the reaction acac* + H2O* → Hacac* + OH* on Rh(100), Hacac: acetylacetone (enol), acac: acetylacetonate; harmonic transition-state theory on rev-vdW-DF2 (remark: this method missed its lab check on barriers); log10 of the site-normalized forward rate constant in s⁻¹ at unit coverages, 200 °C: 10.4; log10 of the site-normalized forward rate constant in s⁻¹ at unit coverages, 300 °C: 10.3; log10 of the site-normalized forward rate constant in s⁻¹ at unit coverages, 400 °C: 10.3; 300 °C reverse rate constant per site at unit coverages, log10(k/s⁻¹): 9.5
the reaction Ir(hfac)(CO)2* → Ir(CO)2* + hfac* on Ir(111) precovered with 4.3 C2H5 per nm², 1.61 nm² cell, hfac: hexafluoroacetylacetonate; harmonic transition-state theory on r2SCAN+rVV10//rev-vdW-DF2 (remark: the same calculation in rev-vdW-DF2 missed its lab check on clean surfaces' barriers; the barrier may be too high, as the path starts above the reactants' lowest state; may be too fast, as any rise to the separated fragments isn't counted); base-10 logarithm of the forward reaction rate constant in s⁻¹ at 200 °C: -8.0; base-10 logarithm of the forward reaction rate constant in s⁻¹ at 300 °C: -4.5; base-10 logarithm of the forward reaction rate constant in s⁻¹ at 400 °C: -2.0